When a surface Si atom (bonded to 4 O, and to S of the adsorbate; 1.5 Å below the adsorbate-free surface's top heavy atom) beside intact adsorbed HexSH on SiO2 (amorphous, dried, strained and exposed Si, free OH: 1.4/nm²) (surface concentration Γ = 0.69 nm⁻²) is calculated with r2SCAN+rVV10 (remark: one small patch, and a learned potential made the glass; the surface is metastable, as it has a lower form), the min. Si-O bond distance is 1.69 Å, the maximum bond distance r_max(Si–O) is 1.73 Å and the Si–S(ads) bond length is 2.34 Å.